RPBE on rescaled r²SCAN geometries gives a free-standing 0.83 nm thick (10-10) film of Al3Ir (P63/mmc) (7 atomic layers, both faces Al-terminated, 300 K, current along [1-210]) (remark: not checked against measurements) a ballistic conductance per width of 3.64 G₀/nm, a ballistic conductance per cross-sectional area of 0.335 ×10¹⁵ S/m², a ratio to the bulk's ballistic conductance per area of 1.29 and a ratio to the bulk's conductivity (at the same constant relaxation time) of 1.47.
RPBE on rescaled r²SCAN geometries gives a free-standing (101) nanofilm (thickness 1.86 nm) of Ru₂Al₃ intermetallic (I4/mmm) (atomic layers: 31, termination: Al on both faces, as-cut spacing to next Al layer: 0.58 Å, temperature: 300 K, transport direction: [11̄1̄]) (remark: not checked against measurements) a ballistic conductance per width of 6.36 G₀/nm, a ballistic conductance per cross-sectional area of 0.261 ×10¹⁵ S/m², a ratio to the bulk's ballistic conductance per area of 0.811 and a ratio to the bulk's conductivity (at the same constant relaxation time) of 0.544.